Computed values

YBiThTe2 in R3m / r²SCAN+D4 / total magnetic moment per atom 0.00 μB/atom
Sc$_2$CuTlS$_4$ in P2/m / r²SCAN+rVV10 / total magnetic moment per atom 0.00 μB/atom
CuP$_2$ (copper diphosphide) in P2$_1$/c / r²SCAN+rVV10 / total magnetic moment per atom 0.00 μB/atom
MoAlO$_4$ in C2/m / r²SCAN / total magnetic moment per atom 0.00 μB/atom
Rb3Ga10Sb7 in I41md / r²SCAN+rVV10 / total magnetic moment per atom 0.00 μB/atom
Nb15TcC16 in I4mm / r²SCAN / total magnetic moment per atom 0.00 μB/atom
TcZr$_3$Ba$_{24}$O$_{31}$Cl in P4mm / r²SCAN / total magnetic moment per atom 0.00 μB/atom
Pt$_7$RuV$_4$ in Cmm2 / DFT-LDA / total magnetic moment per atom 0.00 μB/atom
MgAlBO4 in P1 / r²SCAN / total magnetic moment per atom 0.00 μB/atom
SrCa2SnTe4 in P4/mmm / r²SCAN+rVV10 / total magnetic moment per atom 0.00 μB/atom
SnGeTe2 in P21/m / r²SCAN+rVV10 / total magnetic moment per atom 0.00 μB/atom
ZnBa$_2$O$_3$ in Immm / r²SCAN+rVV10 / total magnetic moment per atom 0.00 μB/atom
WGe$_2$ (tungsten digermanide) in Pnma / r²SCAN / total magnetic moment per atom 0.00 μB/atom
cubic barium disilicide / r²SCAN / total magnetic moment per atom 0.00 μB/atom
InLiN in P-6m2 / r²SCAN / total magnetic moment per atom 0.00 μB/atom
Zr2Mn3Si in P63/mmc / r²SCAN (remark: the magnetic order is undecided) / total magnetic moment per atom 0.00 μB/atom
ZrSe$_2$ (zirconium diselenide) in P-3c1 / optB86b-vdW / total magnetic moment per atom 0.00 μB/atom
Sn$_6$AlBiO$_{16}$ in C2/m / r²SCAN / total magnetic moment per atom 0.00 μB/atom
AgBeGaTe3 in Cm / r²SCAN+rVV10 / total magnetic moment per atom 0.00 μB/atom
WTiGe$_2$Sb$_2$ in P4mm / r²SCAN / total magnetic moment per atom 0.00 μB/atom
zinc-blende lithium fluoride / r²SCAN / total magnetic moment per atom 0.00 μB/atom
Tc$_4$Mo$_{18}$Nb$_3$S$_{47}$ in P31m / r²SCAN+rVV10 (remark: the magnetic order is undecided) / total magnetic moment per atom 0.04 μB/atom
Ti$_6$Fe$_6$Zn$_{11}$O$_{32}$ in R32 / r²SCAN+U / total magnetic moment per atom 0.00 μB/atom
alpha-strontium germanate / r²SCAN / total magnetic moment per atom 0.00 μB/atom
Nb$_2$TiSr$_2$Tl$_2$O$_{10}$ in I4/mmm / GGA-PBEsol / total magnetic moment per atom 0.00 μB/atom
Cu$_2$Rb$_2$TeS in P2$_1$/m / r²SCAN / total magnetic moment per atom 0.00 μB/atom
Be$_{11}$GeSe$_{12}$ in P-31m / r²SCAN (remark: the magnetic order is undecided) / total magnetic moment per atom 0.03 μB/atom
Ti$_3$N$_4$H in Cm / r²SCAN / total magnetic moment per atom 0.00 μB/atom
Ga$_3$Co$_5$ in Cmmm / r²SCAN / total magnetic moment per atom 0.76 μB/atom
BiGa$_{16}$As$_{15}$ in P3m1 / r²SCANh / total magnetic moment per atom 0.00 μB/atom
ordered Hf$_{0.75}$Zr$_{0.25}$N in Pm-3m / r²SCAN / total magnetic moment per atom 0.00 μB/atom
NaSbN$_2$ in I-42d / r²SCAN+rVV10 / total magnetic moment per atom 0.00 μB/atom